Calculated properties

Na2SO4-V, (010) facet, 4.8 Å film
functional: DFT-LDA
mean distance to the nearest neighbour: 1.711 Å
distance between the film's outermost nuclei: 4.055 Å
shortest distance between two atoms: 1.473 Å

YSi2 [P6/mmm], (11-20) surface, 10.2 Å film
functional: GGA-PBEsol
mean distance to the nearest neighbour: 2.560 Å
distance between the film's outermost nuclei: 8.215 Å
shortest distance between two atoms: 2.338 Å

Hg [P6/mmm, #191], (11-20) facet, 11.2 Å film
functional: GGA-PBE
mean distance to the nearest neighbour: 3.286 Å
distance between the film's outermost nuclei: 8.847 Å
shortest distance between two atoms: 3.235 Å

GaInLi3 [R3m, #160], (11-20) facet, 6.9 Å film
functional: GGA-PBE
mean distance to the nearest neighbour: 2.754 Å
distance between the film's outermost nuclei: 5.117 Å
shortest distance between two atoms: 2.664 Å

Ni2Co4Rh [R3m, #160], (11-20) facet, 6.4 Å film
functional: GGA-PBE
mean distance to the nearest neighbour: 2.398 Å
distance between the film's outermost nuclei: 5.260 Å
shortest distance between two atoms: 2.340 Å

ordered Sc0.5Ga0.5N [R-3m, #166], (11-20) facet, 7.7 Å film
functional: DFT-LDA
mean distance to the nearest neighbour: 2.048 Å
distance between the film's outermost nuclei: 6.149 Å
shortest distance between two atoms: 2.026 Å

GaInNAs [R3m, #160], (11-20) facet, 5.7 Å film
functional: GGA-PBE
mean distance to the nearest neighbour: 2.103 Å
distance between the film's outermost nuclei: 4.626 Å
shortest distance between two atoms: 1.863 Å

ZrP2 [Pnma, #62], (010) facet, 5.3 Å film
functional: GGA-PBE
mean distance to the nearest neighbour: 2.348 Å
distance between the film's outermost nuclei: 3.923 Å
shortest distance between two atoms: 2.203 Å